HSE06 predicts that interstitial Ir in alpha-quartz SiO2 (space group P3221) (net spin 0 μB at charge -1 and 1 μB at charge -2, in a metastable form at charge -2) (remark: such values missed their lab check) has an E_rel (q = -1, from the q = -2 geometry) of 1.63 eV.
HISS gives a vacant oxygen site in α-alumina (space group R-3c) (spin state with total moment 1 μB for defect charge -1 and 0 μB for defect charge -2) (remark: one charge is never the lowest (negative U); such values missed their lab check) an E_rel (q = -1, from the q = -2 geometry) of 1.60 eV, a Huang-Rhys parameter for charge state -1, from the relaxed geometry of charge state -2 of 29, an effective vibrational quantum ħΩ at charge -1 along the generalized coordinate Q between charge states -1 and -2 of 48 meV, an E_rel (q = -2, from the q = -1 geometry) of 1.54 eV, a Huang-Rhys parameter for charge state -2, from the relaxed geometry of charge state -1 of 28 and an effective vibrational quantum ħΩ at charge -2 along the generalized coordinate Q between charge states -1 and -2 of 47 meV.
HISS predicts that Ta on Ga's site in wurtzite GaN (space group P63mc) (net spin 0 μB at charge +2 and 1 μB at charge +1) (remark: such values missed their lab check) has an E_rel (q = +2, from the q = +1 geometry) of 0.76 eV, a Huang-Rhys parameter for charge state +2, from the relaxed geometry of charge state +1 of 16, an effective vibrational quantum ħΩ at charge +2 along the generalized coordinate Q between charge states +2 and +1 of 43 meV, an E_rel (q = +1, from the q = +2 geometry) of 0.70 eV, a Huang-Rhys parameter for charge state +1, from the relaxed geometry of charge state +2 of 16 and an effective vibrational quantum ħΩ at charge +1 along the generalized coordinate Q between charge states +2 and +1 of 39 meV.
HISS predicts that Sb on Ga's site in InGaZnO4 (space group P2/m) (with its cations ordered, net spin 1 μB at charge +1 and 0 μB at charge 0) (remark: one charge is never the lowest (negative U); such values missed their lab check) has an E_rel (q = +1, from the q = 0 geometry) of 1.53 eV, a Huang-Rhys parameter for charge state +1, from the relaxed geometry of charge state 0 of 45, an effective vibrational quantum ħΩ at charge +1 along the generalized coordinate Q between charge states +1 and 0 of 30 meV, an E_rel (q = 0, from the q = +1 geometry) of 1.14 eV, a Huang-Rhys parameter for charge state 0, from the relaxed geometry of charge state +1 of 43 and an effective vibrational quantum ħΩ at charge 0 along the generalized coordinate Q between charge states +1 and 0 of 23 meV.
HISS predicts that Ga on Si's site next to a vacancy of Si in diamond cubic Si (space group Fd-3m) (net spin 1 μB at charge 0 and 2 μB at charge -1) (remark: the spin is unsure; such values missed their lab check) has an E_rel (q = 0, from the q = -1 geometry) of 0.12 eV, a Huang-Rhys parameter for charge state 0, from the relaxed geometry of charge state -1 of 9.8, an effective vibrational quantum ħΩ at charge 0 along the generalized coordinate Q between charge states 0 and -1 of 12 meV, an E_rel (q = -1, from the q = 0 geometry) of 0.24 eV, a Huang-Rhys parameter for charge state -1, from the relaxed geometry of charge state 0 of 16 and an effective vibrational quantum ħΩ at charge -1 along the generalized coordinate Q between charge states 0 and -1 of 15 meV.
HISS gives Ti on Si's site next to a vacancy of C in 4H-SiC (space group P63mc) (on the hexagonal site of C and the quasi-cubic site of Si, net spin 1 μB at charge -1 and 0 μB at charge -2) (remark: such values missed their lab check) an E_rel (q = -1, from the q = -2 geometry) of 0.47 eV, a Huang-Rhys parameter for charge state -1, from the relaxed geometry of charge state -2 of 8.5, an effective vibrational quantum ħΩ at charge -1 along the generalized coordinate Q between charge states -1 and -2 of 50 meV, an E_rel (q = -2, from the q = -1 geometry) of 0.47 eV, a Huang-Rhys parameter for charge state -2, from the relaxed geometry of charge state -1 of 8.2 and an effective vibrational quantum ħΩ at charge -2 along the generalized coordinate Q between charge states -1 and -2 of 52 meV.
r²SCAN gives interstitial B in zinc-blende SiGe (space group F-43m) (an ordered alloy, net spin 1 μB at charge 0 and 0 μB at charge -1, in a metastable form at charge 0) (remark: one charge is never the lowest (negative U); from an extrapolated curve; such values missed their lab check) an E_rel (q = 0, from the q = -1 geometry) of 0.23 eV and a Huang-Rhys parameter for charge state 0, from the relaxed geometry of charge state -1 of 21.
DD-r2SCAN predicts that hafnium-site copper in HZO (HfZrO4) (space group Pc) (spin state with total moment 3 μB for defect charge 0 and 2 μB for defect charge -1) (remark: the same atoms are lower as another defect; the spin is unsure; such values missed their lab check) has an E_rel (q = 0, from the q = -1 geometry) of 1.24 eV, a Huang-Rhys parameter for charge state 0, from the relaxed geometry of charge state -1 of 39, an effective vibrational quantum ħΩ at charge 0 along the generalized coordinate Q between charge states 0 and -1 of 27 meV, an E_rel (q = -1, from the q = 0 geometry) of 1.23 eV, a Huang-Rhys parameter for charge state -1, from the relaxed geometry of charge state 0 of 36 and an effective vibrational quantum ħΩ at charge -1 along the generalized coordinate Q between charge states 0 and -1 of 29 meV.
r²SCAN gives oxygen-site selenium in monoclinic hafnium oxide (3-fold Hf-coordinated O site, mean distance 2.08 Å, total magnetic moment 0 μB for q = 0 and 1 μB for q = -1) (remark: one charge would lose its carrier to a band; from an extrapolated curve; such values missed their lab check) an E_rel (q = -1, from the q = 0 geometry) of 0.59 eV and a Huang-Rhys parameter for charge state -1, from the relaxed geometry of charge state 0 of 18.
DD-r2SCAN gives oxygen-site tellurium in β-gallium oxide (space group C2/m) (3-fold Ga-coordinated O site, mean distance 1.91 Å, total magnetic moment 1 μB for q = +3 and 0 μB for q = +2) (remark: one charge is never the lowest (negative U); such values missed their lab check) an E_rel (q = +3, from the q = +2 geometry) of 1.14 eV, a Huang-Rhys parameter for charge state +3, from the relaxed geometry of charge state +2 of 45, an effective vibrational quantum ħΩ at charge +3 along the generalized coordinate Q between charge states +3 and +2 of 20 meV, an E_rel (q = +2, from the q = +3 geometry) of 1.21 eV, a Huang-Rhys parameter for charge state +2, from the relaxed geometry of charge state +3 of 48 and an effective vibrational quantum ħΩ at charge +2 along the generalized coordinate Q between charge states +3 and +2 of 21 meV.
HISS gives hydrogen in an interstitial position in aluminum nitride (AlN) (spin state with total moment 1 μB for defect charge 0 and 0 μB for defect charge -1) (remark: one charge is never the lowest (negative U); such values missed their lab check) an E_rel (q = 0, from the q = -1 geometry) of 1.36 eV, a Huang-Rhys parameter for charge state 0, from the relaxed geometry of charge state -1 of 20, an effective vibrational quantum ħΩ at charge 0 along the generalized coordinate Q between charge states 0 and -1 of 64 meV, an E_rel (q = -1, from the q = 0 geometry) of 1.60 eV, a Huang-Rhys parameter for charge state -1, from the relaxed geometry of charge state 0 of 21 and an effective vibrational quantum ħΩ at charge -1 along the generalized coordinate Q between charge states 0 and -1 of 72 meV.
HISS gives silicon-site chromium in beta-silicon nitride (spin state with total moment 1 μB for defect charge +1 and 2 μB for defect charge 0) (remark: such values missed their lab check) an E_rel (q = +1, from the q = 0 geometry) of 0.70 eV, a Huang-Rhys parameter for charge state +1, from the relaxed geometry of charge state 0 of 7.8, an effective vibrational quantum ħΩ at charge +1 along the generalized coordinate Q between charge states +1 and 0 of 79 meV, an E_rel (q = 0, from the q = +1 geometry) of 0.78 eV, a Huang-Rhys parameter for charge state 0, from the relaxed geometry of charge state +1 of 8.6 and an effective vibrational quantum ħΩ at charge 0 along the generalized coordinate Q between charge states +1 and 0 of 81 meV.